Simulation summary

4H-SiC, Moᵢ, net spin 1 μB at charge +1 and 0 μB at charge 0 | DD-r2SCAN (remark: such values missed their lab check) | emission width at 0 K (electron capture at charge +1) 0.35 eV | emission width at 0 K (hole capture at charge 0) 0.39 eV
beta-Si3N4 (P63/m), Sb on Si's site, net spin 1 μB at charge 0 and 0 μB at charge -1, in a metastable form at charge -1 | HSE06 (remark: one charge is never the lowest (negative U); such values missed their lab check) | emission width at 0 K (electron capture at charge 0) 0.53 eV | emission width at 0 K (hole capture at charge -1) 0.56 eV